First-principles data

Y2RuFe3 (P63/mmc) was studied in r²SCAN (remark: doubtful), where its energy of formation equals -0.10 eV/atom.
SrMgGa₄ (P6̄m2) was studied in HSE06 (remark: doubtful: it includes the strain energy of another functional's geometry), where its energy of formation equals -0.34 eV/atom.
HfCoPt₂ (P4/mmm) was studied in TM, where its energy of formation equals -0.83 eV/atom.
Co₃RhPt₂Al₈ (Cm) was studied in r2SCAN+rVV10, where its energy of formation equals -0.68 eV/atom.
ordered Hf₀.₂₅Zr₀.₇₅S₂ (R3̄m) was studied in SevenNet-l3i5+D3(BJ) (machine-learned potential), where its energy of formation equals -1.64 eV/atom.
Within LAK, InTaO₄ (C2/m) (remark: doubtful: it includes the strain energy of another functional's geometry) is found to have an energy of formation of -2.73 eV/atom.
Within r²SCAN, ordered RuGe₀.₁₂₅Si₀.₈₇₅ (P4/mmm) is found to have an energy of formation of -0.59 eV/atom.
Within r²SCAN, Be2ZnCdSi4P8 (C2) is found to have an energy of formation of -0.28 eV/atom.
ordered In₀.₇₅Al₀.₁₂₅Ga₀.₁₂₅Sb (Amm2) was studied in SevenNet-l3i5+D3(BJ) (machine-learned potential), where its energy of formation equals -0.05 eV/atom.
LaAu₂Ag₂ (I4/mmm) was studied in N12, where its energy of formation equals -0.36 eV/atom.
Sn₂Ge₄Te₅S (Pm) was studied in MACE-MPA-0 (machine-learned potential), where its energy of formation equals -0.16 eV/atom.
RbCuFCl₂ (I4/mcm) was studied in PBEsol, where its energy of formation equals -1.44 eV/atom.
Within r²SCAN, Ba₃SrBi₂S (Immm) is found to have an energy of formation of -1.48 eV/atom.
Within r²SCAN, ScAgHfS₄ (Imma) is found to have an energy of formation of -1.64 eV/atom.
MnGa (R3̄m) was studied in SevenNet-0 (machine-learned potential), where its energy of formation equals -0.12 eV/atom.
WMo₂O₆ (P4₂/mnm) was studied in PBEsol, where its energy of formation equals -1.98 eV/atom.